First-principles data

With r2SCAN+rVV10, we obtain for lithium indium gallium telluride (Li2InGaTe4) (I-4, no. 82) a calculated slope of the minimum direct gap vs. ln(V/V0) of -2.91 eV and a bulk modulus (K) of 29.4 GPa. With r2SCAN meta-GGA, we obtain for NiIn2S4 (Imma) a calculated slope of the minimum direct gap vs. ln(V/V0) of -4.67 eV, a d ln M/d ln V of 0.16 and a bulk modulus (K) of 81.6 GPa. Calculations on lead zirconium oxide (PbZrO3) (Pnma, no. 62) with r2SCAN meta-GGA yield a calculated slope of the minimum direct gap vs. ln(V/V0) of -1.43 eV and a bulk modulus (K) of 163 GPa. As measured, PbZrO3 (Pbam) has a bulk modulus of 102 GPa. With r2SCAN meta-GGA, we obtain for HfAsO4F (C2/m, no. 12) a calculated slope of the minimum direct gap vs. ln(V/V0) of -7.38 eV and a bulk modulus (K) of 125 GPa. Calculations on PbCsPS4 (Pnma, no. 62) with r2SCAN+rVV10 yield a calculated slope of the minimum direct gap vs. ln(V/V0) of 2.39 eV and a bulk modulus (K) of 19.5 GPa. With r2SCAN+rVV10, we obtain for C18H8N2 (P21/c, no. 14) a calculated slope of the minimum direct gap vs. ln(V/V0) of 0.74 eV and a bulk modulus (K) of 10.3 GPa. Calculations on PbFe2P4O14 (P-1, no. 2) with r2SCAN+U yield a calculated slope of the minimum direct gap vs. ln(V/V0) of -0.30 eV, a d ln M/d ln V of 0.01 and a bulk modulus (K) of 72.5 GPa. With r2SCAN meta-GGA, we obtain for potassium copper arsenide (K3Cu3As2) (R-3m, no. 166) a calculated slope of the minimum direct gap vs. ln(V/V0) of 2.98 eV and a bulk modulus (K) of 27.2 GPa. Calculations on barium sulfide (BaS3) (P-421m, no. 113) with r2SCAN+rVV10 yield a calculated slope of the minimum direct gap vs. ln(V/V0) of 0.27 eV and a bulk modulus (K) of 41.7 GPa. With r2SCAN meta-GGA, we obtain for Ag3PF6Br2 (C2/m, no. 12) a calculated slope of the minimum direct gap vs. ln(V/V0) of 4.01 eV and a bulk modulus (K) of 20.5 GPa. With r2SCAN meta-GGA, we obtain for SnGaO2F (P4mm, no. 99) a calculated slope of the minimum direct gap vs. ln(V/V0) of -1.00 eV. Calculations on Pb2MgTeO6 (Fm-3m) with r2SCAN meta-GGA yield a calculated slope of the minimum direct gap vs. ln(V/V0) of -7.44 eV and a bulk modulus (K) of 138 GPa. Calculations on NiCr3P4O16 (Pm, no. 6) with r2SCAN+U yield a calculated slope of the minimum direct gap vs. ln(V/V0) of 1.66 eV, a d ln M/d ln V of 0.14 and a bulk modulus (K) of 84.1 GPa. With r2SCAN+rVV10, we obtain for C4H12Br4Se2Te (P21/c, no. 14) a calculated slope of the minimum direct gap vs. ln(V/V0) of 0.77 eV and a bulk modulus (K) of 9.7 GPa. Calculations on VAlAsO6 (P42nm, no. 102) with r2SCAN+U yield a calculated slope of the minimum direct gap vs. ln(V/V0) of -0.71 eV, a d ln M/d ln V of 0.50 and a bulk modulus (K) of 248 GPa. Calculations on BiTe2Br4 (P-1, no. 2) with r2SCAN+rVV10 yield a calculated slope of the minimum direct gap vs. ln(V/V0) of 2.46 eV and a bulk modulus (K) of 16.8 GPa. With r2SCAN+rVV10, we obtain for Sn4Se3S (Pm, no. 6) a calculated slope of the minimum direct gap vs. ln(V/V0) of 4.60 eV and a bulk modulus (K) of 29.3 GPa. With r2SCAN meta-GGA, we obtain for KInGe2O6 (C2/c) a calculated slope of the minimum direct gap vs. ln(V/V0) of -6.67 eV and a bulk modulus (K) of 96.4 GPa. With r2SCAN meta-GGA, we obtain for BaY2MnS5 (I4/mcm) a calculated slope of the minimum direct gap vs. ln(V/V0) of 1.88 eV, a d ln M/d ln V of 0.10 and a bulk modulus (K) of 67.3 GPa. With r2SCAN meta-GGA, we obtain for strontium calcium silver phosphide (SrCaAg2P2) (P-3m1, no. 164) a calculated slope of the minimum direct gap vs. ln(V/V0) of -3.30 eV and a bulk modulus (K) of 61.0 GPa. With r2SCAN meta-GGA, we obtain for SrSeO3 (P21/c) a calculated slope of the minimum direct gap vs. ln(V/V0) of -1.53 eV and a bulk modulus (K) of 49.3 GPa. Calculations on Mn5NbP6O24 (P1, no. 1) with r2SCAN+U yield a calculated slope of the minimum direct gap vs. ln(V/V0) of -0.56 eV, a d ln M/d ln V of 0.13 and a bulk modulus (K) of 110 GPa. With r2SCAN+rVV10, we obtain for In2ZnTe3S (P1, no. 1) a calculated slope of the minimum direct gap vs. ln(V/V0) of -1.59 eV and a bulk modulus (K) of 32.2 GPa. Calculations on glaserite-type K3Na(SeO4)2 (P-3m1) with r2SCAN meta-GGA yield a calculated slope of the minimum direct gap vs. ln(V/V0) of -2.07 eV and a bulk modulus (K) of 34.2 GPa.